crystal & symmetry & system & functional & result \\
\hline
Pd$_3$Al$_2$ & I4/mmm & (001) slab & r²SCAN & workfunction 4.84 eV \\
LiPN2 & I-42d & (100) surface & r2SCAN+rVV10 & surface energy σ 2.55 J m-2 \\